First-principles data

formula  system  functional  remark  bond length O-Sn [Å]  bond length O-Zn (to the adsorbate) [Å]
rutile SnO2(110) hydroxylated to 4.7 terminal OH and 4.7 bridging OH per nm²  surface O atom (bonded to 2 Sn, and to Zn of the adsorbate; 0.7 Å below the adsorbate-free surface's top heavy atom) beside the adsorbed product of the step O-H* + ZnEt2 → O-ZnEt* + C2H6, coverage 0.78 per nm²  r2SCAN+rVV10  the product may have lower forms  2.04  1.97